Computed values

compound	symmetry	functional	remark	result
K1 O6 Rb1 Ta2	C2/m	PBEsol	doubtful	hole mass (harmonic mean over directions) 5.234 m_e
Hg2 Mg1 Se6 Zn3	P1	RPBE	-	hole mass (harmonic mean over directions) 0.179 m_e; energy of mixing from HgZn2Se3 and HgMg2Se3 in the Imm2 structure 1.357 meV/atom
SnGeSi8C10	P1	GFN1-xTB (tight binding)	-	hole mass (harmonic mean over directions) 0.751 m_e; shear modulus (Hill average) 126.0 GPa; Young's modulus (Hill average) 311.1 GPa; highest zone-centre vibration of the computed cell 782.4 cm⁻¹; energy of mixing from SnSi4C5 and GeSi4C5 in the Cm structure -5.613 meV/atom
delta-zinc chloride	-	PBEsol	-	hole mass (harmonic mean over directions) 1.355 m_e
Ge6 Hf5 Ni3 Pt3 Zr1	Pmm2	r2SCAN	-	hole mass (harmonic mean over directions) 0.444 m_e; energy of mixing from Zr2NiPtGe2 and Hf2NiPtGe2 in the P-4m2 structure -1.384 meV/atom
Li3GaAl2O6	C2/m	PBEsol	-	hole mass (harmonic mean over directions) 1.103 m_e; shear modulus (Hill average) 97.75 GPa; Young's modulus (Hill average) 238.9 GPa; Poisson's ratio (Hill average) 0.222; longitudinal speed of sound in a polycrystal 8.274 km/s
MgCdZn4O6	P3	PBE	-	hole mass (harmonic mean over directions) 0.518 m_e
Mo4 S5 Se2 Te1	Pm	PBE+D3(BJ)	-	hole mass (harmonic mean over directions) 0.906 m_e; energy of mixing from Mo4S5Se3 and Mo4S5Te3 in the Pm structure -0.172 meV/atom
ZrTiSi2O8	Pm	LDA	doubtful	hole mass (harmonic mean over directions) 2.030 m_e
calcium carbonate	Pnma	mBJ	doubtful	hole mass (harmonic mean over directions) 3.572 m_e
Cd9 Hg1 S12 Zn2	Cm	r2SCAN+D4	-	hole mass (harmonic mean over directions) 0.403 m_e
CaZn3F8	Pm-3m	PBEsol	-	hole mass (harmonic mean over directions) 2.148 m_e; highest zone-centre vibration of the computed cell 459.5 cm⁻¹